First-principles data

Calculations on the ruthenium aluminum germanide Ru4Al3Ge3 (space group Cmmm) with PET-OMat-S (machine-learned potential) yield an E_mix (ref. Ru2Al3 and Ru2Ge3, both I4/mmm) of -44.63 meV atom⁻¹.